OH/H-terminated Ge(100)-(2×1) (one of each per dimer, all OH on the same side of the dimer row), band of the Hf-N stretch of N bonded to two C and Hf (mixed with the rock of CH3 bonded to N; skeletal bend at N bonded to two C and Hf; the 2nd highest in wavenumber of 3 such; one mode per cell) at the reacting site after the step O-H* + Hf(NEtMe)4 → O-Hf(NEtMe)3* + HNEtMe, 1.3 nm² surface cell
functional: r2SCAN+rVV10
remark: the product may have lower forms
mean length of the stretching bonds: 2.048 Å
Cartesian force constant between the bond's two atoms (along the bond): 16.9 eV/Å²
share of the named motion in the band: 33 %

gaseous WSCl2⁻, doublet, anion of: dichlorosulfidotungsten
functional: B2GP-PLYP-D3(BJ)//ωB97X-D3(BJ)
remark: a ground state's spin is unsure
electronic energy of the quartet relative to the doublet: 0.12 eV

amorphous oxide of In and Ga in the atomic ratio 1:1, O vacancy holding two H (charge +1; as H2; the missing O was bonded to 1 In and 2 Ga; nearest metals Ga at 1.8 Å, In at 2.1 Å, Ga at 3.0 Å, Ga at 3.0 Å and Ga at 3.2 Å)
functional: HSE06
remark: not checked against measurements; a learned potential made the glass; it may ionize in a larger cell
energy relative to the mean of the two neighbouring charge states (positive if this form is never stable): 1.44 eV

polar orthorhombic (Pca21) ZrO2 with Sb on 6.25% of the cation sites and compensating vacancies on 1.56% of the O sites, stress-free, one quasi-random Zr30Sb2O63 cell, single domain, axis 1 the long one and 3 along the polarization as counted from fluorite
functional: r²SCAN
remark: not checked against measurements
piezoelectric constant e33: -1.20 C/m²
piezoelectric constant e31: -1.78 C/m²
piezoelectric constant e32: -1.63 C/m²
piezoelectric constant e15: -0.33 C/m²
piezoelectric constant e24: 0.70 C/m²

ring-closed CH2CH2CH2CH2CH2 adsorbed on the silicon-terminated (10-12) face of NbSi2
functional: detailed balance with unit sticking on rev-vdW-DF2
remark: this method missed its lab check on binding energies
log10 of the desorption rate constant in s⁻¹ (200 °C): 11.5
log10 of the desorption rate constant in s⁻¹ (300 °C): 12.2
log10 of the desorption rate constant in s⁻¹ (400 °C): 12.6

substrate-free HfO2 film 3 cation layers thick, cut parallel to the (101) plane of the tetragonal P42/nmc crystal, reference cell for hkl: 3.6 × 3.6 × 5.2 Å, adsorbate loading per face: 4 H2O per 45 Å²
functional: one-shot HSE06 on r2SCAN+rVV10 orbitals and geometries
remark: not checked against measurements
energy of the crystal that it was cut from relative to the bulk monoclinic (P21/c) phase: 155.5 meV per cation

clean Mo(110), reaction Mo(cht)(CO)3 → Mo(cht)(CO)2* + CO* (Mo(cht)(CO)3 = tricarbonyl(cycloheptatriene)molybdenum), surface cell area 1.12 nm²
functional: r2SCAN+rVV10
remark: this method missed its lab check on barriers; a higher saddle may lie on the way
transition-state energy (relative to the separated reactants): -5.60 eV

gaseous GeCl3(OtBu)⁻, doublet, anion of: (tert-butoxy)trichlorogermane
functional: ωB97X-D3(BJ)
shortest Ge-Cl distance (center to ligand): 2.210 Å
longest Ge-Cl distance (center to ligand): 2.384 Å
Ge-O distance: 1.791 Å
smallest Cl-Ge-Cl angle: 102 degrees
largest Cl-Ge-Cl angle: 148 degrees
smallest Cl-Ge-O angle: 98 degrees

the gas-phase dissociative electron attachment e⁻ + NiCl(NH2) → NiCl⁻ + NH2
functional: ωB97M-V//ωB97X-D3(BJ)
remark: not checked against measurements; a ground state's spin is unsure
thermochemical threshold energy at 0 K: 1.70 eV

gaseous GeFI3⁺, doublet, cation of: fluorotriiodogermane
functional: ωB97X-D3(BJ)
Hirshfeld charge on the Ge atom: 0.40 e
Hirshfeld charge on the F atom: -0.18 e
least positive Hirshfeld charge on one I atom: 0.18 e
most positive Hirshfeld charge on one I atom: 0.30 e
Hirshfeld spin population on the Ge atom: 0.01
Hirshfeld spin population on the F atom: 0.00

bare α-Al2O3(0001), ordered monolayer of the thiol C10H5F17S (R-SH → RS* + H*, R = 1H,1H,2H,2H-perfluorodecyl, H* on a surface anion), 3.41 molecules per nm², 2 per cell
functional: r2SCAN+rVV10 on rev-vdW-DF2 geometries
remark: this kind of calculation missed its lab check; such changes were mostly too negative
change in work function on coating (the step in the vacuum level, with no band bending): 1.00 eV

reaction Al(C2H5)(EtCp)* → Al(C2H5)* + (EtCp)* on Al-terminated RuAl(100)
functional: r2SCAN+rVV10//rev-vdW-DF2
remark: the same calculation in rev-vdW-DF2 missed its lab check
activation barrier from the adsorbed reactant: 0.72 eV

elemental silicon (space group Fd-3m, cubic), ordered alloy formed by replacing 1 out of every 8 Si atoms with Sn, neutral Si7Sn supercell, space group P-43m, uniaxial tension along [111], all other stress components relaxed
functional: r²SCAN
remark: on a k-mesh that may miss the band edges
computed band gap (from the highest filled to the lowest empty level, so zero if the guest adds carriers, at 12.5% tensile strain): 0.00 eV
computed band gap (from the highest filled to the lowest empty level, so zero if the guest adds carriers, at 15% tensile strain): 0.00 eV
computed band gap (from the highest filled to the lowest empty level, so zero if the guest adds carriers, at 17.5% tensile strain): 0.00 eV
computed band gap (from the highest filled to the lowest empty level, so zero if the guest adds carriers, at 20% tensile strain): 0.00 eV
computed band gap (from the highest filled to the lowest empty level, so zero if the guest adds carriers, at 22.5% tensile strain): 0.00 eV

P21/c ZrO2 with 6.25% of the cations replaced by Gd, charge-balanced by O vacancies at 1.56% site concentration, in-plane lattice fixed to the polar phase's (001) plane at -2% biaxial strain, most stable orientation of this phase, one Zr30Gd2O63 special quasirandom structure
functional: r²SCAN
remark: not checked against measurements
shortest edge of the pseudocubic cell: 4.997 Å
middle edge of the pseudocubic cell: 5.186 Å
longest edge of the pseudocubic cell: 5.448 Å

polar orthorhombic (Pca21) Hf0.5Zr0.5O2 with Sc on 12.5% of the cation sites and Ta on 12.5% of the cation sites, stress-free, one quasi-random Hf12Zr12Sc4Ta4O64 cell
functional: r²SCAN
remark: not checked against measurements
computed band gap (counting any defect levels): 4.10 eV

a-InGaZnO4 obtained at a quenching rate of 3 K ps⁻¹, O atom (bonded to 1 In, 1 Ga and 1 Zn; 3.44 Å from the defect) at interstitial H (charge +1; as a hydroxyl; nearest metals Zn at 2.4 Å, Zn at 2.5 Å, In at 2.6 Å, Ga at 2.9 Å and In at 3.0 Å)
functional: LAK on r2SCAN geometries
remark: such values missed their lab check; a learned potential made the glass; includes a lasting rearrangement of the glass
quadrupole coupling C_Q of ¹⁷O: 3.79 MHz

gaseous TiF2(NH3)⁺, doublet, cation of: amminedifluorotitanium
functional: ωB97X-D3(BJ)
Ti-F distance (center to ligand): 1.744 Å
Ti-N distance: 2.166 Å
F-Ti-F angle: 134 degrees
F-Ti-N angle: 104 degrees

α-quartz SiO2(10-10) with 7.6 vicinal silanols per nm², band of the Si-O stretch of OH bonded to Si (mixed with the motion of the slab's own bonds; the higher in wavenumber of 2 such; 5 modes per cell), 1.3 nm² surface cell
functional: rev-vdW-DF2
remark: not checked against measurements
infrared intensity (per cell, field normal to the surface): 450 km/mol

coherent Co film on TiN(111) whose next N plane is entirely O
functional: PBEsol
remark: the same calculation in r2SCAN+rVV10 missed its lab check on wetting; an idealized termination
energy per atom to add monolayer 1 from the unstrained bulk metal (negative if it wets): 2.39 eV
energy per atom to add monolayer 2 from the unstrained bulk metal: -0.06 eV
energy per atom to add monolayer 3 from the unstrained bulk metal: 0.69 eV
change in surface energy from the first monolayer, against the bulk metal: 4.96 J/m²
binding energy per atom of the first monolayer against free atoms (positive if bound): 3.43 eV

solid Cu(thd)2, molecular solid crystallizing in P21/c, primitive cell containing 2 formula units
functional: rev-vdW-DF2
density: 1.218 g/cm³
lattice constant along the unique axis: 10.982 Å
lowest optical phonon wavenumber at Γ: 25 cm-1

solid Sn(tBu)2(C5H4NSe)2 (C5H4NSe has SMILES [Se-]c1ccccn1), molecular crystal, space group C2, 1 formula unit per primitive cell
functional: rev-vdW-DF2
mean Sn-Se bond length: 2.678 Å
mean Sn-C bond length: 2.260 Å
shortest intermolecular Se-H contact: 2.87 Å
shortest intermolecular C-H contact: 2.86 Å
shortest intermolecular H-H contact: 2.30 Å

CH2CHCHCH2(ads) → CH2CHCHCH(ads) + H(ads) on the Ru(10-15) surface
functional: optB88-vdW//rev-vdW-DF2
remark: not checked against measurements
reaction energy (each species adsorbed separately): 0.47 eV

a free-standing (100) film of 6 cation layers cut from brookite (Pbca) TiO2, indexed on a 9.2 × 5.4 × 5.1 Å cell, with 1 × (O replaced by 2 Cl) on each face per 28 Å² cell
functional: r2SCAN+rVV10
remark: not checked against measurements
surface energy (mean of both faces, relative to the crystal and free HCl and H2O at 0 K): 0.88 J/m²
energy change from the bare film (per O replaced by 2 Cl, taking up HCl and giving off H2O, negative if favorable): -0.863 eV
magnitude of the difference between its faces' vacuum levels: 0.00 eV
change in ionisation energy from the bare film (from the bulk band edge, mean of both faces): 0.58 eV

hafnium(III) nitride (space group Fm-3m, cubic), Co_Hf
functional: r²SCAN
Bader charge of Co: 0.81 e
magnetic moment of Co: 1.95 μB
relaxation volume: -2.5 Å³
shortest Co-N distance: 2.30 Å